DFT results

| formula | system | functional | remark | segregation energy from a substitutional site in bulk RhAl (negative if bound) [eV] |
|---|---|---|---|---|
| RhAl (CsCl prototype), Σ5 (310)[001] symmetric tilt GB, Ti on Rh site | most open Rh substitutional site, solute coverage 1/0.84 nm⁻² | r²SCAN | not checked against measurements | -1.47 |